Computed values

We ran a mean-field microkinetic model on RPBE//rev-vdW-DF2 (worse than guessing on published processes) on thermal ALD of RuAl on Al-terminated RuAl(100) from Ru(acac)2(CO)2, then Al(C2H5)3 (doses: 10 Pa for 2 s then 100 Pa for 10 s, with 5 s purges, acac: acetylacetonate) (remark: this model missed its lab check; the precursor already loosens a ligand as it lands; the model has no sink for the precursor's carbon, so any that stays limits growth; no growth of RuAl, with solid Al2O3 favoured; that may be false, as this functional puts deposition too far uphill) and found that its net Al GPC at 200 °C is 0.00 atoms/nm² and its net Ru GPC at 200 °C is 0.00 atoms/nm².
When thermal ALD of NiAl on Al-terminated NiAl(100) from Ni(dmap)2, then Al(C2H5)3 (doses: 10 Pa for 2 s then 100 Pa for 10 s, with 5 s purges, dmap: 1-dimethylamino-2-propoxide) is calculated with a mean-field microkinetic model on RPBE//rev-vdW-DF2 (worse than guessing on published processes) (remark: this model missed its lab check; growth from the precursor alone may be false; the precursor already loosens a ligand as it lands; the model has no sink for the precursor's carbon, so any that stays limits growth; saturation is unsure, as dense layers rebuild the surface; unlimited, CVD-like growth from an endless supply of gas, off the film's composition, with solid C favoured; the precursor alone deposits more if its residues can form a compound), the net Al GPC at 300 °C is 390 atoms/nm² and the net Ni GPC at 300 °C is 2100 atoms/nm².
When thermal ALD of CuAl on Al/Cu-terminated η2-CuAl(001) (axes b < c < a) from Cu(hfac)(vtms), then Al(CH3)3 (doses: 10 Pa for 2 s then 100 Pa for 10 s, with 5 s purges, hfac: hexafluoroacetylacetonate, vtms: vinyltrimethylsilane, SiC5H12) is calculated with a mean-field microkinetic model on RPBE//rev-vdW-DF2 (worse than guessing on published processes) (remark: this model missed its lab check; the precursor already loosens a ligand as it lands; the model has no sink for the precursor's carbon, so any that stays limits growth; saturation is unsure, as dense layers rebuild the surface; no growth of CuAl, with solid Al2O3 favoured; that may be false, as this functional puts deposition too far uphill; the co-reactant alone keeps depositing its own metal), the net Al GPC at 300 °C is 0.28 atoms/nm² and the net Cu GPC at 300 °C is 0.00 atoms/nm².